ωB97X-D3(BJ) predicts that gaseous IrH(acac)I(CO) (acac: acetylacetonate) has a molecular dipole moment of 6.44 D.